[r2SCAN+rVV10] adsorbate-free CoSi2(111) cut to expose an intact Si-Co-Si sandwich layer, surface Si atom (bonded to 3 Co and 2 Si, and to S of the adsorbate; level with the adsorbate-free surface's top heavy atom) beside intact adsorbed COS, at a coverage of 0.91/nm² (remark: at best metastable, as a reacted form is lower): shortest bond length Si-Co = 2.24 Å, longest bond length Si-Co = 2.31 Å, shortest bond length Si-Si = 2.56 Å, longest bond length Si-Si = 2.58 Å, bond length Si-S (to the adsorbate) = 2.24 Å